Formula & System & Method & Mean d(N-Ir) of the bonds to the surface [Å] & Mean d(C-Ir) of the bonds to the surface [Å] & Mean Bader charge summed over the atoms of a molecule's largest adsorbed fragment [e] & Inhibitor-induced change in the dipole moment of the cell, relative to the uninhibited surface, positive if its positive end points away from the surface [e Å] \\
\hline
bare Ir(111) surface & inhibitor layer of aniline (bound by aniline → aniline*), 0.6 molecules per nm² in a 1.59 nm² surface cell & r2SCAN+rVV10 & 2.20 & 2.18 & -0.04 & 1.07 \\